Computed values

Task: estimate the r²SCAN+rVV10 result for the band of the bend of SiH bonded to two Cl and Ge (the lower in wavenumber of 2 such; one mode per cell) at the reacting site after the step SiH2Cl2(g) → SiHCl2* + H* (at neighbouring atoms of two dimers in one row (bare Ge and bare Ge)) on clean Si(001)-2×1 (2.4 nm² cell) (remark: the product may have lower forms).
Answer: ω$_{harm}$ 730 cm-1 and harmonic freq. (deuterated, H → D) 553 cm-1

Q: What does DFT (r2SCAN) give for the (Si$_{\mathrm{Ga}}$–N$_{\mathrm{i}}$) defect complex in GaN (charge 0, Cs symmetry, local vibrational mode: the highest of 11)?
A: The harmonic vibrational wavenumber is 1158 cm-1, the harmonic frequency ω with nitrogen-15 substituted for the defect's nitrogen-14 atom is 1132 cm-1, the harmonic LVM frequency ω with ³⁰Si instead of ²⁸Si as the defect Si atom is 1154 cm-1 and the harmonic vibrational wavenumber after ¹⁴N → ¹⁵N isotopic substitution of one N atom 1.45 Å from the defect's N is 1149 cm-1.

Q: What does DFT-PBEsol give for the band of the bend of OH bonded to two Hf (the highest in wavenumber of 5 such; one mode per cell) at the reacting site after the step O-H* + HfCl4 → O-HfCl3* + HCl on hydroxylated m-HfO$_2$(001) surface at a bridging OH coverage of 7.6 nm⁻² (1.1 nm² surface cell) (remark: such values missed their lab check in r2SCAN+rVV10; the product may have lower forms)?
A: The ω$_{harm}$ is 1245 cm-1.

Q: What does DFT (r2SCAN) give for the (C$_{\mathrm{O}}$–Li$_{\mathrm{i}}$) defect complex in alpha-quartz O$_2$Si (space group P3$_2$21, trigonal) (charge 0, C1 symmetry, local vibrational mode: the highest of 2 found about its light atoms, in a phonon gap) (remark: its lab check passed, but had no case like this; further local modes may be missing)?
A: The harmonic vibrational wavenumber is 973 cm-1 and the harmonic frequency with ¹³C substituted for ¹²C at the defect C atom is 944 cm-1.

Task: estimate the DFT (r2SCAN) result for the (C$_{\mathrm{Al}}$–C$_{\mathrm{Al}}$) defect complex in sapphire (Al$_2$O$_3$) (charge +2, Ci symmetry, local vibrational mode: the highest of 6, shared by the defect's C and C) (remark: its lab check passed, but had no case like this).
Answer: harmonic vibrational wavenumber 1494 cm-1 and ω$_{harm}$ (both defect ¹²C → ¹³C) 1452 cm-1

Task: estimate the r²SCAN+rVV10 result for the band of the O-H stretch of hydrogen-bonded OH2 bonded to Al (the highest in wavenumber of 6 such; one mode per cell) on AlN(0001), with OH on three in four of the top Al atoms and H2O on the rest (1.0 nm² cell) (remark: the slab has an unscreened polarization field; noisy force constants).
Answer: ω$_{harm}$ 3319 cm-1 and harmonic freq. (deuterated, H → D) 2416 cm-1

Q: What does r²SCAN+rVV10 give for a gain peak (mostly the N-H stretch of hydrogen-bonded NH bonded to two Si) in the infrared difference spectrum (after less before, reacting groups only, field normal to the surface, 20 cm-1 line width) of the step N-H* + SiMe3Cl → N-SiMe3* + HCl on β-Si3N4(0001) with 6.0 NH2 and 6.0 NH per nm² (1.5 nm² cell) (remark: such values missed their lab check in r2SCAN+rVV10; the product may have lower forms)?
A: The ω$_{harm}$ is 3272 cm-1.

Q: What does HSE06 at r²SCAN's lattice give for the (C$_{\mathrm{O}}$–Sr$_{\mathrm{Hf}}$) defect complex in HfO$_4$Zr (space group Pc, monoclinic) (polar orthorhombic phase, Hf and Zr in alternate (001) planes, charge +4, at a 3-fold site of O, C1 symmetry, local vibrational mode: the 3rd highest of 5, mostly of atoms other than the defect's C) (remark: its lab check passed, but had no case like this; the structure changed as it relaxed)?
A: The harmonic vibrational wavenumber is 1144 cm-1.